At the hybrid DFT (HSE06) level, oxygen vacancy near the a-Al₂O₃/a-InGaZn₄O₇ interface (in the amorphous InGaZn₄O₇, 1.0 Å away from interface 1) (remark: one site in one model; a metastable level; the glass itself may hold the carrier; this method missed its lab check) shows a thermodynamic transition level ε(+1/0) relative to the valence band maximum of amorphous InGaZn₄O₇ of 1.88 eV.